Calculated properties

According to r2SCAN on HSE06 geometries, a substitutional N impurity at the O site paired with a substitutional N impurity at the O site in hexagonal La$_2$O$_3$ (P$\bar{3}$m1, no. 164) (charge +1, spin 1/2, on the O site with 6 La at a mean 2.73 Å and the O site with 4 La at a mean 2.39 Å, about Cs symmetry, nucleus: La with 6 O at 2.33 to 2.86 Å and 2 N at 2.50 to 2.94 Å, 2.94 Å from the atom with the most spin) (remark: this charge is never the stable one; the isotropic part lacks core polarization) has an A$_{iso}$(¹³⁹La) of 31.2 MHz and a lanthanum-139 axial hyperfine parameter b (with A∥ = a + 2b) of 14.6 MHz.